PBEsol + Boltzmann transport predicts that atomic copper on the aluminum-terminated (110) facet of the CuAl2 θ phase (one adatom per cell) (cut with its top layer 1.35 Å above the next (Al) layer, termination variant 1, 163 Å² surface cell) (remark: the same calculation in r2SCAN missed its lab check on pure metals) has a diffuse scattering fraction 1 - p (0 for specular scattering) of 0.388, a direction-averaged (ρ − ρ_bulk)·d per surface of a thick film of 4.85 μΩ cm nm, a one surface's contribution to (ρ − ρ0)d in a thick film with current along [001] of 4.06 μΩ cm nm, a one surface's contribution to (ρ − ρ0)d in a thick film with current along [1-10] of 5.65 μΩ cm nm, a diffuse scattering cross section per defect of 2.0 Å² and an increase in ρt over the clean surface, normalized to 1 defect per nm² of 0.25 μΩ cm nm. r²SCAN + Boltzmann transport predicts that N adatom on bcc Mo(111), one per surface cell (155 Å² surface cell) (remark: this method missed its lab check) has a diffuse scattering fraction 1 - p (0 for specular scattering) of 0.897, a slope of film resistivity versus inverse thickness per surface, thick-film limit of 10.35 μΩ cm nm, a diffuse scattering cross section per defect of -9.3 Å² and an increase in ρt over the clean surface, normalized to 1 defect per nm² of -1.07 μΩ cm nm. r²SCAN + Boltzmann transport predicts that fcc Al(111) with a flat, clean surface (111 Å² surface cell) (remark: this method missed its lab check) has a diffuse scattering fraction 1 - p (0 for specular scattering) of 0.476, a slope of film resistivity versus inverse thickness per surface, thick-film limit of 4.51 μΩ cm nm, a diffuse scattering fraction 1 - p before relaxation (0 for specular scattering) of 0.476 and a resistivity size-effect coefficient per surface, Δρ × t, thick-film limit, diffuse limit (p = 0) of 9.47 μΩ cm nm. PBEsol + Boltzmann transport gives Al-terminated CsCl-type NiAl(100) with an ordered adlayer of one O atom per primitive surface cell (primitive surface cell) (remark: the same calculation in r2SCAN missed its lab check on pure metals; the layer's order was imposed; the layer has no moiré or disorder to scatter from) a diffuse scattering fraction 1 - p (0 for specular scattering) of 0.349 and a slope of film resistivity versus inverse thickness per surface, thick-film limit of 4.00 μΩ cm nm. r²SCAN + Boltzmann transport predicts that bcc W(100) with one adsorbed Cl atom per cell (161 Å² surface cell) (remark: this method missed its lab check; the bare face reconstructs in this cell) has a diffuse scattering fraction 1 - p (0 for specular scattering) of 0.528, a slope of film resistivity versus inverse thickness per surface, thick-film limit of 10.26 μΩ cm nm, a diffuse scattering cross section per defect of 16.2 Å² and an increase in ρt over the clean surface, normalized to 1 defect per nm² of 3.16 μΩ cm nm. PBEsol + Boltzmann transport predicts that hcp Ru(11-20) roughened by 0.5 monolayer of its own atoms on random lattice sites (mean of 2 samples, 80 Å² surface cell) (remark: the same calculation in r2SCAN missed its lab check) has a diffuse scattering fraction 1 - p (0 for specular scattering) of 0.800, a direction-averaged (ρ − ρ_bulk)·d per surface of a thick film of 6.19 μΩ cm nm, a one surface's contribution to (ρ − ρ0)d in a thick film with current along [0001] of 3.33 μΩ cm nm and a one surface's contribution to (ρ − ρ0)d in a thick film with current along [1-100] of 9.05 μΩ cm nm. r²SCAN + Boltzmann transport gives fcc Al(100) under a thin melt-quenched TiN layer (layer of 44 atoms per nm², mean of 2 samples, 128 Å² surface cell) (remark: this method missed its lab check; a learned potential made the layer; so thin a layer can crystallize, which makes the result depend on the cell) a diffuse scattering fraction 1 - p (0 for specular scattering) of 0.878 and a slope of film resistivity versus inverse thickness per surface, thick-film limit of 9.93 μΩ cm nm. LAK + Boltzmann transport predicts that fcc Ir(100) with 4.2 O atoms per nm², deposited at random and annealed (mean of 2 samples, 118 Å² surface cell) (remark: the same calculation in r2SCAN missed its lab check) has a diffuse scattering fraction 1 - p (0 for specular scattering) of 0.686 and a slope of film resistivity versus inverse thickness per surface, thick-film limit of 5.15 μΩ cm nm. r²SCAN + Boltzmann transport gives MnP-type PtSi(010) roughened by a half-monolayer strip of its own atoms between two straight steps (steps about 11.9 Å apart, 134 Å² surface cell) (remark: this method missed its lab check on pure metals) a diffuse scattering fraction 1 - p (0 for specular scattering) of 0.675, a direction-averaged (ρ − ρ_bulk)·d per surface of a thick film of 19.66 μΩ cm nm, a thick-film resistivity increase times thickness per surface for current along [100], parallel to the steps of 15.76 μΩ cm nm and a thickness times the resistivity added by one surface of a thick film, for current crossing the steps along [001] of 23.62 μΩ cm nm. r²SCAN + Boltzmann transport predicts that Si-terminated MnP-type NiSi(001) with 15.6 O atoms per nm², deposited at random and annealed (mean of 2 samples, cut with its top layer 0.59 Å above the next (Ni) layer, 103 Å² surface cell) (remark: this method missed its lab check on pure metals; the bare face reconstructs in this cell) has a diffuse scattering fraction 1 - p (0 for specular scattering) of 0.549, a direction-averaged (ρ − ρ_bulk)·d per surface of a thick film of 9.70 μΩ cm nm, a one surface's contribution to (ρ − ρ0)d in a thick film with current along [010] of 14.77 μΩ cm nm and a one surface's contribution to (ρ − ρ0)d in a thick film with current along [100] of 4.71 μΩ cm nm. LAK + Boltzmann transport gives CsCl-structure RuAl(100) (Al-terminated) with one C_ads per cell (142 Å² surface cell) (remark: the same calculation in r2SCAN missed its lab check on pure metals; a wider cell would probably scatter more) a diffuse scattering fraction 1 - p (0 for specular scattering) of 0.237, a slope of film resistivity versus inverse thickness per surface, thick-film limit of 1.95 μΩ cm nm, a diffuse scattering cross section per defect of 31.7 Å² and an increase in ρt over the clean surface, normalized to 1 defect per nm² of 2.61 μΩ cm nm. r²SCAN + Boltzmann transport gives C54 TiSi2(001) with 8.3 H atoms per nm², deposited at random and annealed (mean of 2 samples, 157 Å² surface cell, with a the shortest axis and c the longest) (remark: this method missed its lab check on pure metals; the bare face reconstructs in this cell) a diffuse scattering fraction 1 - p (0 for specular scattering) of 0.763, a direction-averaged (ρ − ρ_bulk)·d per surface of a thick film of 12.54 μΩ cm nm, a one surface's contribution to (ρ − ρ0)d in a thick film with current along [100] of 13.94 μΩ cm nm and a one surface's contribution to (ρ − ρ0)d in a thick film with current along [010] of 11.12 μΩ cm nm. PBEsol + Boltzmann transport gives fcc Ir(111) under a thin melt-quenched TaN layer (layer of 45 atoms per nm², mean of 2 samples, 102 Å² surface cell) (remark: the same calculation in r2SCAN missed its lab check; a learned potential made the layer) a diffuse scattering fraction 1 - p (0 for specular scattering) of 0.763 and a slope of film resistivity versus inverse thickness per surface, thick-film limit of 4.48 μΩ cm nm. LAK + Boltzmann transport predicts that Si-terminated CaF2-type CoSi2(111) with a single S atom adsorbed per surface supercell (cut with its top layer 0.77 Å above the next (Co) layer, 147 Å² surface cell) (remark: the same calculation in r2SCAN missed its lab check on pure metals) has a diffuse scattering fraction 1 - p (0 for specular scattering) of 0.555, a slope of film resistivity versus inverse thickness per surface, thick-film limit of 10.57 μΩ cm nm, a diffuse scattering cross section per defect of 37.7 Å² and an increase in ρt over the clean surface, normalized to 1 defect per nm² of 7.18 μΩ cm nm. r²SCAN + Boltzmann transport predicts that fcc Rh(110) with 8.2 O atoms per nm², deposited at random and annealed (mean of 2 samples, 123 Å² surface cell) (remark: this method missed its lab check) has a diffuse scattering fraction 1 - p (0 for specular scattering) of 0.893, a direction-averaged (ρ − ρ_bulk)·d per surface of a thick film of 5.33 μΩ cm nm, a one surface's contribution to (ρ − ρ0)d in a thick film with current along [1-10] of 3.86 μΩ cm nm and a one surface's contribution to (ρ − ρ0)d in a thick film with current along [001] of 6.81 μΩ cm nm. LAK + Boltzmann transport gives fcc Cu(100) with 10.8 O atoms per nm², deposited at random and annealed (mean of 2 samples, 102 Å² surface cell) (remark: the same calculation in r2SCAN missed its lab check; some of the deposited atoms didn't stay) a diffuse scattering fraction 1 - p (0 for specular scattering) of 0.502 and a slope of film resistivity versus inverse thickness per surface, thick-film limit of 5.72 μΩ cm nm.